Computed values

Calculations on LaBiRuO5 [P2/m] with r2SCAN+rVV10 yield a formation energy of -2.04 eV/atom.

With r2SCANh, we obtain for CuNiF7 [P-1] a formation energy of -1.58 eV/atom.

With r2SCANh, we obtain for ThVO4 [No. 141] a formation energy of -3.44 eV/atom.

Calculations on Rh2Pd3Bi4 [Cmcm] with r2SCAN+rVV10 yield a formation energy of -0.23 eV/atom.

Calculations on ZnAl2Se4 [No. 88] with r²SCAN yield a formation energy of -0.94 eV/atom.

Calculations on SrNb [No. 164] with r²SCAN yield a formation energy of 0.03 eV/atom.

Calculations on La2ZnRhSe6 [No. 1] (spin-restricted) with r2SCAN+rVV10 yield a formation energy of -1.39 eV/atom.

Calculations on (ClO2)Sc4Ge4OF27 [No. 1] with r2SCAN+rVV10 yield a formation energy of -2.98 eV/atom.

With r2SCAN+U, we obtain for NaV(SO4)F2 [No. 14] a formation energy of -2.34 eV/atom.

With r²SCAN, we obtain for K3MnGa2O6(OH)4 [No. 1] a formation energy of -1.59 eV/atom.

Calculations on Cu5FeIn6O13 [No. 187] with r2SCAN+U yield a formation energy of -1.50 eV/atom.

Calculations on Cr4Si3 [No. 10] with r²SCAN yield a formation energy of -0.18 eV/atom.

With r²SCAN, we obtain for ScIn3O6 [No. 146] a formation energy of -2.31 eV/atom.

When Al2Se3 (phase not stated) is measured, the formation enthalpy is -135.5 kcal/mol (298 K, combustion microbomb calorimetry). With r2SCAN+rVV10, we obtain for Al2Se3 [Cmc21] (no spin) a formation energy of -0.95 eV/atom.

With r²SCAN, we obtain for SrAg5Bi3 [P21/m] (no spin) a formation energy of -0.21 eV/atom.

Calculations on Ca3WInAs5 [No. 176] with r²SCAN yield a formation energy of -0.70 eV/atom.